Formula & Space group & Theory & Remark & Bulk over shear modulus & Longitudinal sound speed [km/s] & Transverse sound speed [km/s] & Mean sound speed [km/s] & Debye temperature [K] & Minimum lattice thermal conductivity [W/(m K)] \\
\hline
Pd$_{3}$IrMg$_{4}$ & P4/mmm, no. 123 & r2SCAN & metallic, and in good metals electrons carry most of the heat & 2.23 & 4.76 & 2.52 & 2.82 & 338 & 0.88 \\
DyBi2O4Br & P4/mmm & r2SCAN & - & 1.78 & 3.90 & 2.21 & 2.46 & 282 & 0.69 \\